Calculated properties

An O atom (bonded to 1 In and 2 Ga at 1.86 to 2.14 Å) in low-density amorphous InGaZnO4 (4.75 g/cm³) (defect-free, melt-quenched sample 4) was studied in LAK on r²SCAN geometries (remark: such values missed their lab check; a learned potential made the glass), where its quadrupole coupling C_Q of ¹⁷O equals 5.33 MHz.